Task: estimate the VASP (PBEsol) result for SnS, doped with 10^19 cm⁻³ Na, grown at 400 °C with anion share 1 (remark: in holes, at the solubility limit).
Answer: doping limit in cm⁻³ (log10) 20.31